First-principles data

## Ru (space group P63/mmc), Rh on Ru's site at the I1 stacking fault on (0001)
r2SCAN meta-GGA results
remark: this method missed its lab check; the reference site may not be converged
change in fault energy per 1% of sites, estimated for a dilute random solid solution: -3.9 mJ/m²

## cubic Al (space group No. 225), Os on Al's site at the intrinsic stacking fault on (111)
r2SCAN (VASP) results
remark: this method missed its lab check; the reference site may not be converged; no larger than its uncertainty
change in fault energy per 1% of sites, estimated for a dilute random solid solution: 6.6 mJ/m²